MgNi2Zn in Fm-3m was studied in DFT-r2SCAN, where its g(E_F) equals 0.33 per eV per atom.

AgV4S8 in C2/m was studied in DFT-r2SCAN, where its magnetic moment equals 0.0 Bohr magnetons per atom.